{"formula": "reaction Cu(dmap)* + H* → Cu* + Hdmap* on Al/Cu-terminated θ-CuAl2(101)", "case": "Hdmap: 1-dimethylamino-2-propanol, dmap: 1-dimethylamino-2-propoxide", "xc": "harmonic transition-state theory on optB88-vdW//rev-vdW-DF2", "remark": "the same calculation in rev-vdW-DF2 missed its lab check on barriers; the surface itself rearranges; only an estimate, as no saddle converged", "200 °C forward rate constant per site at unit coverages, log10(k/s⁻¹)": -1.5, "300 °C forward rate constant per site at unit coverages, log10(k/s⁻¹)": 1.2, "400 °C forward rate constant per site at unit coverages, log10(k/s⁻¹)": 3.1, "base-10 logarithm of the per-site reverse rate constant in s⁻¹ at 300 °C and unit coverages": 9.0}
{"formula": "the reaction Rh(cyclo[CH2CHCHCHCHCH])(MeCp)* → Rh(MeCp)* + cyclo[CH2CHCHCHCHCH]* on Rh(100)", "xc": "harmonic transition-state theory on optB88-vdW//rev-vdW-DF2", "remark": "the same calculation in rev-vdW-DF2 missed its lab check on barriers; a bond is so stretched that an adsorbate may be little more than its pieces; the barrier may be too low, as DFT didn't follow the whole path", "log10(k1/s⁻¹), forward step, T = 200 °C": 8.5, "log10(k1/s⁻¹), forward step, T = 300 °C": 9.2, "log10(k1/s⁻¹), forward step, T = 400 °C": 9.7}
{"formula": "reaction HfCpCl* → HfCl* + (Cp)* on Si-terminated HfSi(210) (axes b < c < a)", "xc": "harmonic transition-state theory on rev-vdW-DF2", "remark": "this method missed its lab check on barriers; a much lower path may exist", "log10(k1/s⁻¹), forward step, T = 200 °C": -8.0, "log10(k1/s⁻¹), forward step, T = 300 °C": -4.2, "log10(k1/s⁻¹), forward step, T = 400 °C": -1.5, "base-10 logarithm of the per-site reverse rate constant in s⁻¹ at 300 °C and unit coverages": 8.6}
{"formula": "bond scission in adsorbed CH3CH(CH3)NC(CH2)NCH(CH2)CH2 yielding CH3C(CH3)NC(CH2)NCH(CH2)CH2* + H* on the Ni/Si termination of NiSi(010) (Miller indices for b < a < c)", "xc": "harmonic transition-state theory on r2SCAN+rVV10//rev-vdW-DF2", "remark": "the same calculation in rev-vdW-DF2 missed its lab check on barriers", "log10(k1/s⁻¹), forward step, T = 200 °C": 3.7, "log10(k1/s⁻¹), forward step, T = 300 °C": 5.5, "log10(k1/s⁻¹), forward step, T = 400 °C": 6.7, "base-10 logarithm of the per-site reverse rate constant in s⁻¹ at 300 °C and unit coverages": 6.2}
{"formula": "reaction Ru(dmpd)2* + O* → Ru(dmpd)* + CH3C(CH2)CHC(CH2)(CH3)O* on Ru(10-15) precovered with 5.9 O per nm²", "case": "1.69 nm² cell, dmpd: 2,4-dimethylpentadienyl", "xc": "harmonic transition-state theory on rev-vdW-DF2", "remark": "this method missed its lab check on clean surfaces' barriers; the layer rearranges into a higher form than its reference, and a lower one may exist; the search may have missed a lower arrangement of the layer; DFT didn't follow the whole path; may be too fast, as any rise to the separated fragments isn't counted", "200 °C forward rate constant per site at unit coverages, log10(k/s⁻¹)": -1.9, "300 °C forward rate constant per site at unit coverages, log10(k/s⁻¹)": 1.0, "400 °C forward rate constant per site at unit coverages, log10(k/s⁻¹)": 3.1}
{"formula": "reaction Ir(C2H4)2(acac)* + H* → Ir(C2H4)2* + Hacac* on Ir(211)", "case": "Hacac: acetylacetone (enol), acac: acetylacetonate", "xc": "harmonic transition-state theory on r2SCAN+rVV10//rev-vdW-DF2", "remark": "the same calculation in rev-vdW-DF2 missed its lab check on barriers; DFT didn't follow the whole path", "200 °C forward rate constant per site at unit coverages, log10(k/s⁻¹)": 3.5, "300 °C forward rate constant per site at unit coverages, log10(k/s⁻¹)": 5.2, "400 °C forward rate constant per site at unit coverages, log10(k/s⁻¹)": 6.4, "base-10 logarithm of the per-site reverse rate constant in s⁻¹ at 300 °C and unit coverages": -9.3}
{"formula": "the reaction Si2Cl6* → SiCl2SiCl3* + Cl* on Si-terminated C54-TiSi2(111) precovered with 5.1 I per nm²", "case": "1.36 nm² cell", "xc": "harmonic transition-state theory on rev-vdW-DF2", "remark": "this method missed its lab check on clean surfaces' barriers; the layer rearranges into a higher form than its reference, and a lower one may exist; only an estimate, as no saddle converged; may be too fast, as any rise to the separated fragments isn't counted", "log10(k1/s⁻¹), forward step, T = 200 °C": -12.7, "log10(k1/s⁻¹), forward step, T = 300 °C": -8.4, "log10(k1/s⁻¹), forward step, T = 400 °C": -5.3, "decadic logarithm of the reactive sticking coefficient at 300 °C in the absence of blocking by the layer": -21.4}
{"formula": "cleavage of CHCNH2* into CHCNH* and H* on Al/Cu-terminated η2-CuAl(001) (setting with b shortest and a longest)", "xc": "harmonic transition-state theory on r2SCAN+rVV10//rev-vdW-DF2", "remark": "the same calculation in rev-vdW-DF2 missed its lab check on barriers", "log10(k1/s⁻¹), forward step, T = 200 °C": -0.1, "log10(k1/s⁻¹), forward step, T = 300 °C": 2.2, "log10(k1/s⁻¹), forward step, T = 400 °C": 3.8, "base-10 logarithm of the per-site reverse rate constant in s⁻¹ at 300 °C and unit coverages": 0.8, "log10 of the reaction probability per gas-surface collision at 300 °C": 0.0}
{"formula": "reaction Hf(HCl)Cp(NH)Cl2* → HfCp(NH)Cl2* + HCl* on Hf/N-terminated HfN(100)", "xc": "harmonic transition-state theory on RPBE//rev-vdW-DF2", "remark": "an adsorbate's ring lies on the surface, and has nearly left its metal; the barrier may be far too high, as the path may not begin at the reactant's lowest pose; only an estimate, as no saddle converged; a reactant or product has no intact minimum", "log10(k1/s⁻¹), forward step, T = 200 °C": 11.1, "log10(k1/s⁻¹), forward step, T = 300 °C": 11.3, "log10(k1/s⁻¹), forward step, T = 400 °C": 11.5}
{"formula": "dissociation of adsorbed Al(CH3CH(CH2)CH3)2(Cp) into Al(CH3CH(CH2)CH3)2 and Cp, both adsorbed, on Al-terminated NiAl(100)", "xc": "harmonic transition-state theory on RPBE//rev-vdW-DF2", "remark": "a bond is so stretched that an adsorbate may be little more than its pieces; an adsorbate's ring lies on the surface, and has nearly left its metal; the barrier may be far too high, as the path may not begin at the reactant's lowest pose; the path may not begin at the reactant's pose", "log10(k1/s⁻¹), forward step, T = 200 °C": 2.4, "log10(k1/s⁻¹), forward step, T = 300 °C": 4.2, "log10(k1/s⁻¹), forward step, T = 400 °C": 5.6}
{"formula": "reaction SiHCl3* → SiCl3* + H* on Si-terminated tetragonal MoSi2(112) precovered with 3.6 (Cp) per nm²", "case": "1.65 nm² cell", "xc": "harmonic transition-state theory on RPBE//rev-vdW-DF2", "remark": "the barrier may be too high, as the path starts above the reactants' lowest state; the layer rearranges into a higher form than its reference, and a lower one may exist; the search may have missed a lower arrangement of the layer; the barrier may be too low, as DFT didn't follow the whole path; may be too fast, as any rise to the separated fragments isn't counted; the reactant is unbound in this method, so this means little", "log10(k1/s⁻¹), forward step, T = 200 °C": -11.9, "log10(k1/s⁻¹), forward step, T = 300 °C": -7.7, "log10(k1/s⁻¹), forward step, T = 400 °C": -4.7}
{"formula": "reaction H2* → 2 H* on Cl-precovered (9.9 nm⁻²), Si-terminated CoSi2(111)", "case": "1.12 nm² cell", "xc": "harmonic transition-state theory on r2SCAN+rVV10//rev-vdW-DF2", "remark": "the same calculation in rev-vdW-DF2 missed its lab check on clean surfaces' barriers; the surface itself rearranges; the layer rearranges into a lower form than its reference; the layer has a lower arrangement that the search missed; the barrier may be too high, as the path starts above the reactants' lowest state; counts from the reactant's rearranged layer; the top may be too high, as its layer is in a higher form than the reactant's; may include a further rebuilding of the surface; DFT didn't follow the whole path", "log10(k1/s⁻¹), forward step, T = 200 °C": -6.4, "log10(k1/s⁻¹), forward step, T = 300 °C": -3.4, "log10(k1/s⁻¹), forward step, T = 400 °C": -1.2}
{"formula": "the reaction CH3OH* → CH3O* + H* on Mo(110) precovered with 1.7 C6H6 per nm²", "case": "1.75 nm² cell", "xc": "harmonic transition-state theory on r2SCAN+rVV10//rev-vdW-DF2", "remark": "the same calculation in rev-vdW-DF2 missed its lab check on clean surfaces' barriers", "log10(k1/s⁻¹), forward step, T = 200 °C": 11.1, "log10(k1/s⁻¹), forward step, T = 300 °C": 11.4, "log10(k1/s⁻¹), forward step, T = 400 °C": 11.6, "base-10 logarithm of the per-site reverse rate constant in s⁻¹ at 300 °C and unit coverages": -3.5}
{"formula": "reaction ZrCp2Cl2* + H* → ZrCpCl2* + CpH* on Al-terminated D023-ZrAl3(110)", "xc": "harmonic transition-state theory on RPBE//rev-vdW-DF2", "remark": "a lower path, on which other bonds change too, may exist; only an estimate, as no saddle converged", "200 °C forward rate constant per site at unit coverages, log10(k/s⁻¹)": -9.2, "300 °C forward rate constant per site at unit coverages, log10(k/s⁻¹)": -5.3, "400 °C forward rate constant per site at unit coverages, log10(k/s⁻¹)": -2.6, "base-10 logarithm of the per-site reverse rate constant in s⁻¹ at 300 °C and unit coverages": -4.2}
{"formula": "formation of SiBr* and Cl* from adsorbed SiBrCl on (010)-oriented ScSi with Sc/Si surface termination (Miller indices for c < a < b)", "xc": "harmonic transition-state theory on r2SCAN+rVV10//rev-vdW-DF2", "remark": "the same calculation in rev-vdW-DF2 missed its lab check on barriers; the barrier may be far too high, as the path may not begin at the reactant's lowest pose; the saddle is mainly another motion than the bond's breaking", "log10(k1/s⁻¹), forward step, T = 200 °C": 6.3, "log10(k1/s⁻¹), forward step, T = 300 °C": 7.4, "log10(k1/s⁻¹), forward step, T = 400 °C": 8.1}
{"formula": "loss of one H atom from adsorbed CH2CHCHO to the Ni(111) surface, leaving CH2CHCO* and H*", "xc": "harmonic transition-state theory on optB88-vdW//rev-vdW-DF2", "remark": "the same calculation in rev-vdW-DF2 missed its lab check on barriers", "log10(k1/s⁻¹), forward step, T = 200 °C": 8.0, "log10(k1/s⁻¹), forward step, T = 300 °C": 8.9, "log10(k1/s⁻¹), forward step, T = 400 °C": 9.6, "base-10 logarithm of the per-site reverse rate constant in s⁻¹ at 300 °C and unit coverages": 8.4, "log10 of the reaction probability per gas-surface collision at 300 °C": 0.0}
{"formula": "conversion of adsorbed Ti(CH3)Cl3 and adsorbed SiI3 into adsorbed Ti(CH3)Cl2 and adsorbed SiClI3 on Si/Ti-terminated Ti5Si3(0001)", "xc": "harmonic transition-state theory on optB88-vdW//rev-vdW-DF2", "remark": "the same calculation in rev-vdW-DF2 missed its lab check on barriers; the program warned about an electronic state; only an estimate, as no saddle converged", "200 °C forward rate constant per site at unit coverages, log10(k/s⁻¹)": -4.2, "300 °C forward rate constant per site at unit coverages, log10(k/s⁻¹)": -1.2, "400 °C forward rate constant per site at unit coverages, log10(k/s⁻¹)": 0.9}
{"formula": "elementary step CHCHCHCHCCH* → CHCCHCHCHC* + H* at the N/Ti-terminated (100) surface of TiN", "xc": "harmonic transition-state theory on r2SCAN+rVV10//rev-vdW-DF2", "remark": "the same calculation in rev-vdW-DF2 missed its lab check on barriers", "log10(k1/s⁻¹), forward step, T = 200 °C": 0.7, "log10(k1/s⁻¹), forward step, T = 300 °C": 2.8, "log10(k1/s⁻¹), forward step, T = 400 °C": 4.3, "base-10 logarithm of the per-site reverse rate constant in s⁻¹ at 300 °C and unit coverages": 9.5}
{"formula": "reaction Ru(C6H6)(chd)* → Ru(cyclo[CCHCHCHCHCH])(chd)* + H* on Al-terminated RuAl(100) precovered with 16.1 H per nm²", "case": "1.61 nm² cell, chd: 1,3-cyclohexadiene", "xc": "harmonic transition-state theory on optB88-vdW//rev-vdW-DF2", "remark": "the same calculation in rev-vdW-DF2 missed its lab check on clean surfaces' barriers; the barrier may be too high, as the path starts above the reactants' lowest state; may be too fast, as any rise to the separated fragments isn't counted", "log10(k1/s⁻¹), forward step, T = 200 °C": 1.1, "log10(k1/s⁻¹), forward step, T = 300 °C": 3.2, "log10(k1/s⁻¹), forward step, T = 400 °C": 4.7}
{"formula": "surface reaction Al(CH3CH(CH2)CH3)(CH2CHCH2)(ads) → Al(CH2CHCH2)(ads) + CH3CH(CH2)CH3(ads) on the Al termination of Ni2Al3(10-11)", "xc": "harmonic transition-state theory on rev-vdW-DF2", "remark": "this method missed its lab check on barriers", "log10(k1/s⁻¹), forward step, T = 200 °C": 5.2, "log10(k1/s⁻¹), forward step, T = 300 °C": 6.4, "log10(k1/s⁻¹), forward step, T = 400 °C": 7.3, "base-10 logarithm of the per-site reverse rate constant in s⁻¹ at 300 °C and unit coverages": 4.2}
{"formula": "reaction Sc(Me-amd)3* → Sc(CH3NC(CH3)NCH2)(Me-amd)2* + H* on Al/Sc-terminated Al3Sc(111) precovered with 6.9 H per nm²", "case": "2.03 nm² cell, Me-amd: N,N'-dimethylacetamidinate", "xc": "harmonic transition-state theory on rev-vdW-DF2", "remark": "this method missed its lab check on clean surfaces' barriers; the layer rearranges into a higher form than its reference, and a lower one may exist; the search may have missed a lower arrangement of the layer; may be too fast, as any rise to the separated fragments isn't counted", "log10(k1/s⁻¹), forward step, T = 200 °C": 2.7, "log10(k1/s⁻¹), forward step, T = 300 °C": 4.6, "log10(k1/s⁻¹), forward step, T = 400 °C": 5.9, "decadic logarithm of the reactive sticking coefficient at 300 °C in the absence of blocking by the layer": -1.9}
{"formula": "elementary step TaF* → Ta* + F* on the Al-terminated Al3Ta(110) surface bearing 8.6 pre-adsorbed F per nm²", "case": "1.4 nm² cell", "xc": "harmonic transition-state theory on r2SCAN+rVV10//rev-vdW-DF2", "remark": "the same calculation in rev-vdW-DF2 missed its lab check on clean surfaces' barriers; the surface itself rearranges; the layer rearranges into a higher form than its reference, and a lower one may exist; the barrier may be too high, as the path starts above the reactants' lowest state; the saddle has no imaginary mode on a rigid slab; may be too fast, as any rise to the separated fragments isn't counted", "log10(k1/s⁻¹), forward step, T = 200 °C": -10.5, "log10(k1/s⁻¹), forward step, T = 300 °C": -6.5, "log10(k1/s⁻¹), forward step, T = 400 °C": -3.7}
{"formula": "elementary step SiHCl3* → SiHCl2* + Cl* on Mo3Si(110) (Si termination) with N(CH3)2 pre-adsorbed at 3.7 per nm²", "case": "1.35 nm² cell", "xc": "harmonic transition-state theory on RPBE//rev-vdW-DF2", "remark": "the barrier may be too high, as the path starts above the reactants' lowest state; the search may have missed a lower arrangement of the layer; a lower path may have been missed; DFT didn't follow the whole path; the reactant is unbound in this method, so this means little", "log10(k1/s⁻¹), forward step, T = 200 °C": -11.5, "log10(k1/s⁻¹), forward step, T = 300 °C": -7.5, "log10(k1/s⁻¹), forward step, T = 400 °C": -4.7}